Relaxed structures from a DFT study of the ligand transfer F* + GaCl3 → Cl* + GaFCl2, which hands Cl to a top Sc atom (originally bonded to 5 F) on ScF3(100) at its fivefold site

They can include metastable forms and reference structures, such as a clean host or a free molecule. Learned potentials proposed many of the starting structures, and made any amorphous part.

A slab (Cl3F90GaSc30), relaxed in r2SCAN+rVV10 with the first 35 atoms held:
124
Lattice="12.7155 0 0 0 12.7155 0 0 0 27.5" pbc="T T F"
F 8.837 1.39 6.002
F 1.21 3.934 6.002
F 6.298 6.477 6
F 11.379 9.02 6.001
F 3.749 11.561 6.002
Sc 8.912 1.263 7.825
Sc 1.282 3.806 7.824
Sc 6.368 6.349 7.822
Sc 11.455 8.892 7.823
Sc 3.825 11.435 7.824
F 10.866 0.598 7.906
F 0.639 1.844 7.917
F 3.237 3.141 7.907
F 5.725 4.387 7.915
F 8.323 5.684 7.906
F 10.812 6.931 7.918
F 0.694 8.227 7.902
F 3.183 9.474 7.919
F 5.78 10.771 7.904
F 8.268 12.017 7.918
F 4.487 0.663 8.087
F 6.963 1.904 8.101
F 9.573 3.205 8.089
F 12.049 4.447 8.099
F 1.943 5.748 8.091
F 4.419 6.989 8.096
F 7.029 8.292 8.088
F 9.506 9.533 8.1
F 12.117 10.835 8.087
F 1.877 12.076 8.102
Sc 0.005 0.001 8.293
Sc 5.091 2.544 8.293
Sc 10.177 5.087 8.293
Sc 2.548 7.63 8.292
Sc 7.634 10.173 8.293
F 9.011 1.19 9.986
F 1.287 3.699 9.986
F 6.379 6.255 9.977
F 11.509 8.807 9.985
F 3.906 11.322 9.977
F 12.607 0.153 10.206
F 5.032 2.682 10.199
F 10.163 5.16 10.211
F 2.507 7.779 10.208
F 7.534 10.265 10.208
F 6.972 1.855 11.935
Sc 6.361 6.346 11.934
Sc 11.444 8.899 11.942
Sc 3.813 11.439 11.93
F 1.876 12.019 11.909
F 4.403 0.647 12.01
Sc 8.903 1.258 11.958
Sc 1.287 3.813 11.959
F 1.841 5.764 11.954
F 6.919 8.283 12.021
F 9.506 9.452 12.037
F 12.001 10.834 12.008
F 3.21 3.221 12.109
F 9.499 3.201 12.123
F 12.053 4.384 12.136
F 8.29 5.777 12.058
F 4.432 6.926 12.092
F 10.897 6.973 12.129
F 8.341 12.033 12.109
F 0.697 1.881 12.241
F 5.788 4.433 12.213
F 0.652 8.346 12.202
F 3.246 9.522 12.196
Sc 0.006 12.71 12.24
F 10.836 0.691 12.266
Sc 5.098 2.532 12.26
Sc 10.173 5.092 12.252
Sc 2.541 7.627 12.271
Sc 7.622 10.162 12.271
F 5.726 10.87 12.251
F 8.682 1.266 13.967
F 1.401 3.977 13.97
F 6.479 6.419 14.019
F 3.619 11.598 14.006
F 11.38 8.96 14.051
F 5.123 2.418 14.208
F 10.027 5.339 14.22
F 2.57 7.574 14.226
F 7.676 10.043 14.224
F 0.187 12.381 14.195
F 10.801 0.587 15.682
F 0.647 1.882 15.697
F 12.088 4.491 15.745
F 9.522 3.193 15.752
Sc 8.888 1.263 15.931
Sc 1.286 3.81 15.935
Sc 6.409 6.34 15.938
Sc 3.752 11.467 15.92
Sc 11.432 8.903 15.974
F 3.16 3.17 16.076
F 5.785 4.475 16.101
F 3.141 9.596 16.141
F 5.622 10.805 16.079
F 8.285 12.079 16.078
Sc 12.672 0.052 16.179
F 7.016 1.868 16.195
Sc 10.215 5.02 16.217
F 1.905 5.692 16.202
F 4.546 6.972 16.217
F 0.586 8.288 16.183
F 4.399 0.576 16.296
F 7.026 8.192 16.268
F 9.574 9.497 16.3
Sc 5.089 2.534 16.359
F 8.282 5.699 16.435
F 10.835 7.002 16.39
Sc 2.562 7.612 16.364
Sc 7.596 10.182 16.358
F 12.043 10.795 16.396
F 1.879 12.09 16.436
F 12.237 0.921 17.948
F 10.655 4.137 17.986
F 5.063 2.667 18.182
F 2.557 7.706 18.19
F 7.506 10.265 18.183
Cl 9.404 1.496 18.389
Cl 0.791 3.525 18.391
Ga 11.449 2.523 18.772
Cl 11.454 2.512 20.892

A slab (Cl3F90GaSc30), relaxed in r2SCAN+rVV10 with the first 35 atoms held:
124
Lattice="12.7155 0 0 0 12.7155 0 0 0 27.5" pbc="T T F"
F 8.837 1.39 6.002
F 1.21 3.934 6.002
F 6.298 6.477 6
F 11.379 9.02 6.001
F 3.749 11.561 6.002
Sc 8.912 1.263 7.825
Sc 1.282 3.806 7.824
Sc 6.368 6.349 7.822
Sc 11.455 8.892 7.823
Sc 3.825 11.435 7.824
F 10.866 0.598 7.906
F 0.639 1.844 7.917
F 3.237 3.141 7.907
F 5.725 4.387 7.915
F 8.323 5.684 7.906
F 10.812 6.931 7.918
F 0.694 8.227 7.902
F 3.183 9.474 7.919
F 5.78 10.771 7.904
F 8.268 12.017 7.918
F 4.487 0.663 8.087
F 6.963 1.904 8.101
F 9.573 3.205 8.089
F 12.049 4.447 8.099
F 1.943 5.748 8.091
F 4.419 6.989 8.096
F 7.029 8.292 8.088
F 9.506 9.533 8.1
F 12.117 10.835 8.087
F 1.877 12.076 8.102
Sc 0.005 0.001 8.293
Sc 5.091 2.544 8.293
Sc 10.177 5.087 8.293
Sc 2.548 7.63 8.292
Sc 7.634 10.173 8.293
F 8.986 1.145 10.01
F 1.356 3.735 9.973
F 6.409 6.214 9.967
F 11.487 8.846 10.004
F 3.88 11.333 9.965
F 12.568 0.096 10.201
F 5.01 2.679 10.209
F 10.104 5.194 10.206
F 2.508 7.734 10.209
F 7.604 10.337 10.203
Sc 1.281 3.815 11.928
Sc 6.367 6.352 11.921
F 6.945 8.282 11.895
Sc 3.814 11.444 11.917
F 1.872 12.006 11.916
F 4.373 0.666 12.02
Sc 8.903 1.259 11.983
F 6.965 1.837 11.991
F 9.501 3.191 12.015
F 12.067 4.396 12.014
F 4.432 6.932 12.036
Sc 11.448 8.887 11.982
F 0.7 1.888 12.07
F 1.859 5.741 12.069
F 10.866 6.965 12.139
F 0.669 8.329 12.127
F 9.515 9.484 12.11
F 12.026 10.836 12.139
F 5.73 10.89 12.135
Sc 0.009 0.003 12.217
F 3.197 3.241 12.215
F 5.784 4.436 12.213
F 8.28 5.765 12.19
F 3.254 9.524 12.197
F 10.835 0.681 12.282
Sc 5.094 2.54 12.273
Sc 10.176 5.075 12.274
Sc 2.55 7.632 12.277
Sc 7.616 10.16 12.252
F 8.329 12.05 12.256
F 8.805 1.452 14.028
F 1.168 3.811 14.009
F 6.336 6.532 13.985
F 11.49 8.846 14.034
F 3.702 11.571 13.997
F 0.352 0.08 14.177
F 5.154 2.43 14.228
F 10.238 5.017 14.231
F 2.545 7.561 14.234
F 7.393 9.932 14.173
F 10.868 0.629 15.828
F 8.241 12.058 15.784
Sc 1.273 3.82 15.926
Sc 6.349 6.372 15.901
F 9.51 9.526 15.863
F 12.125 10.835 15.896
Sc 3.803 11.455 15.914
Sc 8.917 1.219 15.976
Sc 11.407 8.925 15.994
F 3.139 3.169 16.094
F 5.739 4.49 16.119
F 8.213 5.715 16.125
F 3.156 9.595 16.126
Sc 0.035 0.007 16.156
F 9.561 3.094 16.242
F 4.478 6.97 16.207
F 10.805 7.038 16.214
F 0.579 8.295 16.223
F 5.639 10.81 16.219
F 4.423 0.587 16.254
F 7.051 1.849 16.31
F 0.668 1.933 16.345
F 12.132 4.412 16.273
F 1.892 5.663 16.259
Sc 7.615 10.162 16.268
Sc 5.111 2.539 16.368
Sc 10.162 5.068 16.382
Sc 2.521 7.639 16.38
F 6.96 8.2 16.362
F 1.948 12.079 16.408
F 7.848 10.356 18.083
F 12.288 12.511 18.112
F 4.985 2.641 18.191
F 10.107 5.106 18.209
F 2.574 7.707 18.207
Cl 9.262 0.442 18.524
Cl 10.997 9.674 18.558
Ga 10.891 11.8 19.143
Cl 11.335 12.04 21.184

A slab (Cl3F90GaSc30), relaxed in r2SCAN+rVV10 with the first 35 atoms held:
124
Lattice="12.7155 0 0 0 12.7155 0 0 0 27.5" pbc="T T F"
F 8.837 1.39 6.002
F 1.21 3.934 6.002
F 6.298 6.477 6
F 11.379 9.02 6.001
F 3.749 11.561 6.002
Sc 8.912 1.263 7.825
Sc 1.282 3.806 7.824
Sc 6.368 6.349 7.822
Sc 11.455 8.892 7.823
Sc 3.825 11.435 7.824
F 10.866 0.598 7.906
F 0.639 1.844 7.917
F 3.237 3.141 7.907
F 5.725 4.387 7.915
F 8.323 5.684 7.906
F 10.812 6.931 7.918
F 0.694 8.227 7.902
F 3.183 9.474 7.919
F 5.78 10.771 7.904
F 8.268 12.017 7.918
F 4.487 0.663 8.087
F 6.963 1.904 8.101
F 9.573 3.205 8.089
F 12.049 4.447 8.099
F 1.943 5.748 8.091
F 4.419 6.989 8.096
F 7.029 8.292 8.088
F 9.506 9.533 8.1
F 12.117 10.835 8.087
F 1.877 12.076 8.102
Sc 0.005 0.001 8.293
Sc 5.091 2.544 8.293
Sc 10.177 5.087 8.293
Sc 2.548 7.63 8.292
Sc 7.634 10.173 8.293
F 8.934 1.179 10.002
F 1.303 3.706 9.976
F 6.414 6.223 9.976
F 11.527 8.794 9.97
F 3.888 11.323 9.976
F 12.674 0.131 10.207
F 5.076 2.685 10.204
F 10.118 5.201 10.209
F 2.473 7.768 10.209
F 7.543 10.305 10.205
Sc 1.27 3.807 11.931
Sc 6.357 6.352 11.931
Sc 11.447 8.896 11.925
Sc 3.821 11.433 11.93
F 4.418 0.653 11.987
Sc 8.912 1.262 11.981
F 9.489 3.204 12.034
F 1.852 5.74 12.007
F 4.425 6.935 11.999
F 6.943 8.275 11.98
F 9.517 9.488 11.979
F 12.049 10.821 12.012
F 1.897 12.032 11.996
F 6.966 1.861 12.112
F 3.194 3.226 12.084
F 12.063 4.395 12.069
F 10.837 0.672 12.154
F 0.695 1.893 12.215
Sc 5.081 2.54 12.232
F 5.772 4.432 12.224
F 8.27 5.769 12.194
F 10.862 6.981 12.151
F 0.647 8.309 12.217
F 3.23 9.522 12.214
F 5.729 10.846 12.213
F 8.307 12.056 12.198
Sc 10.17 5.086 12.276
Sc 2.542 7.621 12.272
Sc 7.632 10.16 12.268
Sc 0.009 12.707 12.275
F 8.942 1.345 14.013
F 1.349 3.902 14.013
F 6.286 6.479 14.007
F 11.346 9.006 13.993
F 3.744 11.61 13.998
F 4.883 2.5 14.211
F 10.233 5.091 14.226
F 2.619 7.494 14.224
F 7.659 9.97 14.21
F 0.072 12.585 14.228
F 6.958 1.905 15.874
Sc 1.28 3.807 15.932
Sc 6.353 6.376 15.926
Sc 11.431 8.899 15.912
Sc 3.8 11.446 15.911
F 8.255 12.082 15.942
Sc 8.886 1.267 15.991
F 10.777 0.629 16.11
F 0.695 1.924 16.093
F 9.512 3.163 16.106
F 0.594 8.254 16.068
F 3.204 9.565 16.088
F 5.667 10.826 16.105
Sc 5.09 2.531 16.226
F 12.145 4.411 16.236
F 5.702 4.473 16.151
F 8.205 5.719 16.157
F 10.833 7.029 16.192
F 4.422 0.611 16.294
F 1.917 5.653 16.284
F 4.493 6.952 16.304
F 6.966 8.211 16.302
F 9.577 9.502 16.273
F 12.079 10.735 16.299
F 1.955 12.043 16.294
F 3.157 3.18 16.375
Sc 10.17 5.071 16.372
Sc 2.536 7.624 16.367
Sc 7.629 10.185 16.354
Sc 12.702 12.705 16.38
F 5.569 2.439 18.149
F 12.688 0.141 18.199
F 10.14 5.081 18.197
F 2.452 7.762 18.187
F 7.571 10.358 18.17
Cl 8.605 1.242 18.559
Ga 6.75 1.998 19.581
Cl 7.121 3.889 20.443
Cl 5.748 0.388 20.507

A slab (Cl3F90GaSc30), relaxed in r2SCAN+rVV10 with the first 35 atoms held:
124
Lattice="12.7155 0 0 0 12.7155 0 0 0 27.5" pbc="T T F"
F 8.837 1.39 6.002
F 1.21 3.934 6.002
F 6.298 6.477 6
F 11.379 9.02 6.001
F 3.749 11.561 6.002
Sc 8.912 1.263 7.825
Sc 1.282 3.806 7.824
Sc 6.368 6.349 7.822
Sc 11.455 8.892 7.823
Sc 3.825 11.435 7.824
F 10.866 0.598 7.906
F 0.639 1.844 7.917
F 3.237 3.141 7.907
F 5.725 4.387 7.915
F 8.323 5.684 7.906
F 10.812 6.931 7.918
F 0.694 8.227 7.902
F 3.183 9.474 7.919
F 5.78 10.771 7.904
F 8.268 12.017 7.918
F 4.487 0.663 8.087
F 6.963 1.904 8.101
F 9.573 3.205 8.089
F 12.049 4.447 8.099
F 1.943 5.748 8.091
F 4.419 6.989 8.096
F 7.029 8.292 8.088
F 9.506 9.533 8.1
F 12.117 10.835 8.087
F 1.877 12.076 8.102
Sc 0.005 0.001 8.293
Sc 5.091 2.544 8.293
Sc 10.177 5.087 8.293
Sc 2.548 7.63 8.292
Sc 7.634 10.173 8.293
F 8.897 1.165 9.998
F 1.316 3.718 9.978
F 6.431 6.2 9.976
F 11.544 8.817 10.003
F 3.826 11.332 10.003
F 0.02 0.056 10.206
F 5.071 2.712 10.208
F 10.097 5.213 10.207
F 2.437 7.806 10.203
F 7.596 10.355 10.192
F 4.379 0.686 11.949
F 9.459 3.21 11.948
Sc 1.268 3.814 11.934
Sc 6.362 6.363 11.927
F 4.424 6.943 11.921
F 6.953 8.285 11.857
F 10.828 0.668 12.01
Sc 8.901 1.265 11.978
F 1.825 5.755 11.969
Sc 11.445 8.878 11.977
F 9.516 9.491 11.967
Sc 3.828 11.452 11.982
F 6.964 1.844 12.129
F 0.719 1.887 12.124
F 12.049 4.37 12.059
F 10.881 6.945 12.135
F 5.754 10.845 12.101
F 12.05 10.815 12.136
Sc 12.709 0.003 12.235
F 3.192 3.271 12.155
F 8.27 5.793 12.246
Sc 2.55 7.626 12.227
Sc 7.634 10.159 12.216
F 1.884 12.015 12.175
F 8.315 12.051 12.233
Sc 5.081 2.552 12.267
F 5.784 4.456 12.251
Sc 10.159 5.066 12.271
F 0.66 8.315 12.287
F 3.233 9.517 12.261
F 9.093 1.469 14.016
F 1.241 3.882 14.042
F 6.247 6.657 14.015
F 11.201 8.87 14.006
F 4.026 11.619 13.998
F 12.513 0.249 14.184
F 5.006 2.494 14.219
F 10.183 4.932 14.229
F 2.727 7.241 14.17
F 7.521 9.732 14.158
F 8.297 11.982 15.074
F 3.226 9.494 15.583
F 1.897 12.144 15.605
F 0.626 8.199 15.703
F 12.088 10.771 15.773
Sc 8.863 1.061 15.946
Sc 6.349 6.483 15.929
Sc 1.262 3.818 15.964
Sc 11.423 8.84 15.962
Sc 3.778 11.455 15.959
F 7.01 1.8 16.056
F 5.711 4.593 16.061
F 8.185 5.77 16.124
F 10.798 6.954 16.141
Sc 2.53 7.681 16.13
Sc 7.676 10.34 16.083
F 3.125 3.219 16.226
F 9.532 9.542 16.243
F 5.713 10.818 16.189
Sc 0.022 12.648 16.157
F 10.802 0.523 16.341
F 4.39 0.62 16.3
F 0.656 1.91 16.349
Sc 5.115 2.564 16.335
F 9.485 2.981 16.294
F 12.106 4.381 16.276
Sc 10.106 4.971 16.361
F 1.88 5.715 16.382
F 4.466 7.062 16.429
F 6.998 8.349 16.429
F 2.973 11.001 17.766
F 2.193 8.582 17.897
F 0.569 11.841 17.93
Cl 8.202 12.066 17.855
F 5.208 2.739 18.154
F 10.066 5.09 18.185
Cl 12.095 9.176 18.416
Ga 1.427 10.233 18.588
Cl 1.841 10.412 20.647

A slab (Cl3F90GaSc30), relaxed in r2SCAN+rVV10 with the first 35 atoms held:
124
Lattice="12.7155 0 0 0 12.7155 0 0 0 27.5" pbc="T T F"
F 8.837 1.39 6.002
F 1.21 3.934 6.002
F 6.298 6.477 6
F 11.379 9.02 6.001
F 3.749 11.561 6.002
Sc 8.912 1.263 7.825
Sc 1.282 3.806 7.824
Sc 6.368 6.349 7.822
Sc 11.455 8.892 7.823
Sc 3.825 11.435 7.824
F 10.866 0.598 7.906
F 0.639 1.844 7.917
F 3.237 3.141 7.907
F 5.725 4.387 7.915
F 8.323 5.684 7.906
F 10.812 6.931 7.918
F 0.694 8.227 7.902
F 3.183 9.474 7.919
F 5.78 10.771 7.904
F 8.268 12.017 7.918
F 4.487 0.663 8.087
F 6.963 1.904 8.101
F 9.573 3.205 8.089
F 12.049 4.447 8.099
F 1.943 5.748 8.091
F 4.419 6.989 8.096
F 7.029 8.292 8.088
F 9.506 9.533 8.1
F 12.117 10.835 8.087
F 1.877 12.076 8.102
Sc 0.005 0.001 8.293
Sc 5.091 2.544 8.293
Sc 10.177 5.087 8.293
Sc 2.548 7.63 8.292
Sc 7.634 10.173 8.293
F 8.934 1.242 9.995
F 1.317 3.719 9.979
F 6.437 6.23 9.996
F 11.534 8.849 9.975
F 3.872 11.31 9.978
F 12.701 0.084 10.211
F 5.088 2.703 10.204
F 10.053 5.135 10.207
F 2.456 7.771 10.208
F 7.538 10.26 10.202
F 4.402 0.664 11.907
Sc 1.272 3.814 11.935
Sc 11.45 8.898 11.932
Sc 3.824 11.443 11.932
Sc 8.912 1.26 11.975
F 12.048 4.36 11.993
F 1.819 5.755 12.048
Sc 6.357 6.355 11.969
F 4.41 6.92 11.961
F 10.879 6.97 12.006
F 6.949 8.288 12.011
F 9.52 9.477 12.018
F 1.889 12.009 12.045
F 10.858 0.719 12.076
F 3.201 3.274 12.088
F 12.02 10.827 12.113
F 8.321 12.047 12.055
F 0.732 1.888 12.196
F 6.967 1.855 12.152
Sc 5.077 2.54 12.235
F 9.472 3.212 12.179
Sc 10.179 5.094 12.24
F 0.656 8.342 12.209
F 3.251 9.528 12.23
F 5.736 10.864 12.212
Sc 0.007 0.003 12.278
F 5.792 4.419 12.256
F 8.29 5.78 12.261
Sc 2.548 7.632 12.27
Sc 7.634 10.17 12.264
F 8.986 1.088 13.986
F 1.261 3.883 14.042
F 6.223 6.55 13.989
F 11.323 8.814 14.017
F 3.795 11.678 14.004
F 4.733 2.344 14.182
F 10.536 5.284 14.184
F 2.59 7.536 14.225
F 7.718 10.148 14.224
F 0.015 12.67 14.237
F 6.935 1.858 15.598
F 9.632 3.182 15.59
F 5.687 4.44 15.717
F 8.3 5.713 15.713
Sc 6.373 6.355 15.947
Sc 11.42 8.85 15.937
Sc 3.821 11.494 15.916
Sc 8.88 1.301 15.954
Sc 1.285 3.812 15.964
F 0.578 8.221 16.108
F 7.014 8.234 16.126
F 3.202 9.616 16.115
F 5.692 10.849 16.055
F 10.768 0.668 16.218
F 0.667 1.946 16.188
Sc 5.139 2.551 16.157
Sc 10.151 5.032 16.156
F 4.494 6.969 16.246
F 12.067 10.708 16.211
F 1.96 12.094 16.216
F 8.264 12.121 16.19
F 1.9 5.666 16.274
F 9.573 9.499 16.252
Sc 7.626 10.182 16.348
F 4.464 0.632 16.443
F 3.171 3.192 16.378
F 12.116 4.42 16.395
F 10.796 6.975 16.424
Sc 2.565 7.644 16.36
Sc 12.687 12.695 16.379
F 8.471 2.127 17.757
F 6.048 2.899 17.918
F 9.34 4.511 17.919
F 2.463 7.751 18.182
F 0.031 12.708 18.205
Cl 6.713 5.716 18.403
Ga 7.715 3.659 18.599
Cl 7.457 10.168 18.653
Cl 7.916 3.251 20.654

A slab (ClF89Sc30), relaxed in r2SCAN+rVV10 with the first 35 atoms held:
120
Lattice="12.7155 0 0 0 12.7155 0 0 0 27.5" pbc="T T F"
F 8.837 1.39 6.002
F 1.21 3.934 6.002
F 6.298 6.477 6
F 11.379 9.02 6.001
F 3.749 11.561 6.002
Sc 8.912 1.263 7.825
Sc 1.282 3.806 7.824
Sc 6.368 6.349 7.822
Sc 11.455 8.892 7.823
Sc 3.825 11.435 7.824
F 10.866 0.598 7.906
F 0.639 1.844 7.917
F 3.237 3.141 7.907
F 5.725 4.387 7.915
F 8.323 5.684 7.906
F 10.812 6.931 7.918
F 0.694 8.227 7.902
F 3.183 9.474 7.919
F 5.78 10.771 7.904
F 8.268 12.017 7.918
F 4.487 0.663 8.087
F 6.963 1.904 8.101
F 9.573 3.205 8.089
F 12.049 4.447 8.099
F 1.943 5.748 8.091
F 4.419 6.989 8.096
F 7.029 8.292 8.088
F 9.506 9.533 8.1
F 12.117 10.835 8.087
F 1.877 12.076 8.102
Sc 0.005 0.001 8.293
Sc 5.091 2.544 8.293
Sc 10.177 5.087 8.293
Sc 2.548 7.63 8.292
Sc 7.634 10.173 8.293
F 8.956 1.144 9.993
F 1.33 3.701 9.975
F 6.416 6.202 9.975
F 11.52 8.773 9.976
F 3.902 11.325 9.979
F 12.653 0.12 10.208
F 5.036 2.699 10.207
F 10.108 5.253 10.205
F 2.469 7.764 10.209
F 7.546 10.365 10.196
F 6.979 8.283 11.836
F 9.527 3.195 11.916
Sc 1.274 3.804 11.93
Sc 6.37 6.363 11.926
Sc 11.451 8.88 11.93
Sc 3.825 11.444 11.932
F 4.439 0.65 12.002
Sc 8.909 1.266 11.969
F 6.977 1.878 12.028
F 12.071 4.429 12.009
F 1.892 5.731 12.018
F 4.444 6.969 12.001
F 9.528 9.515 11.979
F 12.075 10.797 12.011
F 1.907 12.053 11.991
F 10.819 0.631 12.202
F 0.662 1.894 12.196
F 3.182 3.202 12.166
F 5.754 4.465 12.245
F 8.268 5.748 12.22
F 10.834 6.977 12.207
F 0.641 8.276 12.227
F 3.212 9.534 12.195
Sc 7.633 10.159 12.219
F 5.733 10.828 12.233
F 8.291 12.058 12.21
Sc 5.093 2.551 12.265
Sc 10.171 5.065 12.268
Sc 2.553 7.624 12.271
Sc 0.006 12.699 12.27
F 8.911 1.545 13.992
F 1.216 3.919 13.999
F 6.34 6.655 14
F 11.326 8.995 14
F 3.764 11.58 14.007
F 5.062 2.47 14.216
F 10.206 4.918 14.225
F 2.644 7.532 14.226
F 7.583 9.687 14.154
F 0.104 12.55 14.217
F 8.219 11.986 15.039
Sc 8.826 1.063 15.91
Sc 1.26 3.792 15.916
Sc 6.397 6.48 15.916
Sc 11.424 8.824 15.908
Sc 3.812 11.483 15.923
F 10.739 0.49 16.006
F 6.99 1.81 16.129
F 0.647 1.903 16.101
F 5.765 4.582 16.055
F 8.232 5.764 16.112
F 10.802 6.958 16.148
F 0.591 8.221 16.053
F 3.233 9.587 16.142
Sc 7.697 10.33 16.072
F 5.728 10.835 16.147
F 3.131 3.179 16.165
F 9.548 9.514 16.249
F 4.436 0.609 16.299
Sc 5.115 2.6 16.345
F 9.484 2.967 16.297
F 12.114 4.377 16.294
F 1.911 5.654 16.252
F 4.535 7.036 16.316
F 12.074 10.668 16.288
F 1.956 12.033 16.296
Sc 10.126 4.937 16.367
Sc 2.55 7.625 16.362
F 7.027 8.358 16.435
Sc 12.685 12.661 16.354
Cl 8.26 12.031 17.833
F 12.612 0.078 18.175
F 5.136 2.748 18.167
F 10.051 5.102 18.185
F 2.429 7.746 18.183
